Simulation summary

At the r2SCAN on HSE06 geometries level, a substitutional La impurity at the Zr site paired with a substitutional Ti impurity at the Zr site (La_Zr–Ti_Zr) in monoclinic ZrO2 (charge -2, spin 1/2, about C1 symmetry, nucleus: Zr with 7 O at 2.06 to 2.23 Å, 3.27 Å from the atom with the most spin) (remark: not checked against measurements) shows a CQ(⁹¹Zr) of -26.0 MHz.
At the r2SCAN-D4/SMD//B3LYP-D4 level, aqueous Nb-O scission with HF2⁻ as the etching species (NbO(OH)2-ONbO(OH)2 cluster for Nb2O5) (microsolvated by 3 additional H2O, etchant at 1 M, associative route (new group binds the metal first), not the lowest identified) (remark: this method missed its lab check; rough, as a constrained structure stands in for a saddle; the metal has fewer neighbors than in many solids, so may react far more easily than its film; the metal may hold too few waters; ωB97M-V's barriers on metals are below measured ones; forms with a further bridge, which can be much lower, were left out) shows a ΔG‡(25 °C, largest rise from reactants or any earlier minimum) of 50.8 kJ/mol.